GGA-PBEsol run on FeCo2Sn (space group P4/mmm), ε_biax = -0.8% in the (001) plane finished: atomic volume = 12.8 Å³/atom
r2SCAN-L run on AgTaO3 (space group C2/m) finished: hole eff. mass (directional harmonic avg.) = 1.411 mₑ
BEEF-vdW run on La4PTe2Se (space group P2/m) (remark: doubtful: it includes the strain energy of another functional's geometry) finished: formation energy per atom = -1.73 eV per atom
r²SCAN run on ScS2 (space group C2/m) finished: Debye temperature Θ_D from the average sound velocity = 446.6 K